Q: What does r2SCAN give for cubic Na3SbSe4 [No. 217]?
A: The calculated Eg (direct) is 1.415 eV.

Q: What does r2SCAN give for ZnCd2 [Fm-3m] (remark: doubtful)?
A: The electronic density of states near the Fermi level (within about 0.2 eV) is 0.337 states/eV per atom and the average vF is 13.35 10⁵ m/s.

Task: estimate the PBEsol result for ZnRh2In [No. 225] (constrained to the LiRh2In lattice) (remark: without LO-TO splitting).
Answer: maximum zone-center phonon frequency (no LO-TO splitting) 217 cm-1

Q: What does TM give for MnFe2Al3 [No. 123]?
A: The electronic density of states near the Fermi level (within about 0.4 eV) is 0.910 states/eV per atom, the spin polarization near the Fermi level is -58.68 % and the maximum atom-resolved spin moment is 2.221 μB.

Q: What does vdW-DF2 give for KAgH2F4 [No. 97]?
A: The second-order elastic constant C33 is 66.65 GPa, the second-order elastic constant C44 is 8.56 GPa, the isotropic Poisson ratio (VRH) is 0.378, the polycrystalline longitudinal sound velocity is 4.082 km s⁻¹, the polycrystalline shear wave velocity is 1.805 km s⁻¹ and the θD from elastic constants is 257.5 K.

Task: estimate the r2SCAN result for NbMoSeTe3 [No. 156] (biaxial ε∥ = -3%, (0001) plane).
Answer: net spin moment 0.13 μ_B/atom

Task: estimate the PBE0 result for Zn5S4Te [No. 160].
Answer: calculated VBM–CBM gap 1.84 eV

Q: What does PBEsol give for RbLi2As [No. 166]?
A: The calculated VBM–CBM gap is 0.35 eV.

Q: What does PET-OMat-S (machine-learned potential) give for SrNbO2 [No. 166]?
A: The bulk elastic modulus is 143 GPa.

Q: What does Hartree-Fock give for Al3P2As [No. 119] (biaxial ε∥ = +0.5%, (001) plane)?
A: The strain energy is 0.265 meV/atom and the mean in-plane normal stress in the tension-positive convention is 0.790 GPa.

Q: What does rVV10 give for Ag2ZrCl6 [R-3] (+2% biaxial strain in the (0001) plane, other dimensions held)?
A: The lowest zone-center optical phonon frequency (negative if imaginary) is 25.64 cm-1.

Q: What does r2SCAN-L give for ilmenite-type ZnSiO3 [R-3]?
A: The ΔHf is -2.24 eV atom⁻¹.
In experiments on ZnSiO3 (phase not stated), the formation enthalpy is -1260 kJ/mol (298 K).

Q: What does HSE06 give for Cd3HgS3Se [Amm2]?
A: The calculated VBM–CBM gap is 1.33 eV.

Task: estimate the HSE12 result for MgGa [No. 65] (remark: doubtful: the k-mesh, or the interpolation on it, may be too coarse).
Answer: electronic density of states near the Fermi level (within about 0.4 eV) 0.241 states/eV per atom

Task: estimate the v2-sregTM result for SrCa5O6 [No. 12] (remark: doubtful).
Answer: electron effective mass 0.55 m_e

Q: What does PET-MAD-S 1.6 (machine-learned potential) give for Cu3TaS3Te [No. 160] (applied [0001]–[1-100] shear of +2.25%) (remark: without LO-TO splitting)?
A: The maximum zone-center phonon frequency (no LO-TO splitting) is 417 cm-1.